Calculated properties

RPBE ΔSCF on r2SCAN+rVV10 geometries predicts that a Sn atom (bonded to 4 O) of gaseous tetramethoxotin (Sn(OMe)4) (in the isolated-molecule limit) has a core-level Sn 3d5/2 binding-energy shift (relative to Sn bonded to 4 C in gaseous SnMe4) of 1.48 eV. PBEsol gives 25% Zr-substituted polar orthorhombic HfO2 (Pca21) with layer-by-layer dopant filling of adjacent cation planes normal to b (σ = 0, Hf24Zr8O64 simulation cell, monodomain, direction 1 = longest axis, direction 3 = +P defined from the fluorite structure) (remark: not checked against measurements) an e33 of -1.39 C/m2, an e31 of -1.54 C/m2, an e32 of -1.49 C/m2, an e15 of -0.23 C/m2 and an e24 of 0.70 C/m2. r2SCAN+rVV10 predicts that a single Mo adatom on Zr-substituted Cu(100) (Zr in 1/4 of the top layer) (remark: functionals disagree on its spin; the added element's arrangement is assumed) has a d_min(adatom–Cu) at the saddle point of the lowest-energy hopping path of 2.37 angstrom, a vertical distance above the clean surface's outermost atom at the saddle of the minimum-barrier hop of 1.26 angstrom, a Bader charge in the transition state (TS) of the easiest hop of -0.43 e and an abs(m_s) of the adatom from Hirshfeld partitioning, saddle point of the lowest-barrier hop of 0.00 μB. DD-r2SCAN predicts that a copper substitutional on gallium in beta-Ga2O3 (space group C2/m) (6-coordinate Ga site, mean Ga–O bond length 2.00 Å, spin-only moments 3 μB (charge +1) and 2 μB (charge 0)) has a mass-weighted displacement ΔQ between charge states +1 and 0 of 2.43 amu^½ Å and a peak atomic displacement for the +1/0 charge-state pair of 0.22 angstrom.